formula; symmetry; system; experiment; theory; remark; result
cubic Ti3GaC; Pm-3m; -1.5% biaxial strain in the (001) plane; -; r²SCAN-L; -; "density of states within about 0.2 eV of the Fermi level 0.615 states/eV per atom; energy relative to the unstrained cell 8.139 meV/atom; mean in-plane stress, positive in tension -6.100 GPa"
orthorhombic KLaHf2O6; Amm2; -; -; PET-OMat-S (machine-learned potential); without LO-TO splitting; highest zone-center phonon frequency 756 cm⁻¹
wurtzite CdS; P63mc; +1% biaxial strain in the (10-10) plane; unstrained CdS (P63mc): band gap = 2.4 eV (bulk); HSE06@PBE; -; computed band gap 2.04 eV
chalcopyrite-type ZnSiP2; -; -2.4% biaxial strain in the (110) plane, other dimensions held; unstrained ZnSiP2 (I-42d): electron mass = 0.4 m_e (single crystal); DFT (r2SCAN); -; mean electron effective mass 0.34 electron masses
Cd3Mg3S4Se2; C2/m; -; -; DFT-PBEsol; -; volume 19.6 Å³ per atom
cubic Cr3Sn; Pm-3n; -; -; SevenNet-0 (machine-learned potential); -; "longitudinal speed of sound in a polycrystal 5.715 km/s; transverse speed of sound in a polycrystal 2.229 km/s; elastic Debye temperature 317.7 K"
CsY2TlTe4; P-6m2; -; -; hybrid DFT (HSE06); -; computed band gap 1.71 eV
orthorhombic Pd2Sb; Cmc21; -; -; optB88-vdW; doubtful: it includes the strain energy of another functional's geometry; formation energy -0.38 eV per atom
monoclinic Ge2ZrSnO6; Pm; -; -; DFT-PBEsol; -; hole mass (harmonic mean over directions) 1.173 m_e
orthorhombic Zn5CdGeO8; Immm; -; -; DFT-PBEsol; doubtful; hole mass (harmonic mean over directions) 0.771 m_e
tetragonal MnNi6Cd; P4/mmm; on the lattice of MnNi6Zn; -; DFT-PBEsol; -; net magnetic moment 0.62 μB per atom
PdAgZnGa; F-43m; -; -; DFT (r2SCAN); -; "density 9.686 g/cm³; mean distance to the nearest neighbour 2.689 Å; lattice constant a 6.211 Å; mean distance from the Ga site to its 8 nearest neighbours 2.689 Å"
monoclinic ordered Mg0.2Hg0.4Zn0.4Te; C2; -; -; DFT (r2SCAN); -; energy relative to the I-4m2 order 0.432 meV/atom
trigonal Sr6IrO; P-31m; +0.8% uniaxial strain along [0001]; -; DFT-PBEsol; -; volume 38.6 Å³ per atom
trigonal Ta5Nb; P-3m1; -; -; r²SCAN+rVV10; doubtful; density of states within about 0.2 eV of the Fermi level 1.209 states/eV per atom
orthorhombic Rb2PdPtO4; Amm2; -1.2% biaxial strain in the (100) plane; -; DFT-PBEsol; -; computed band gap 0.00 eV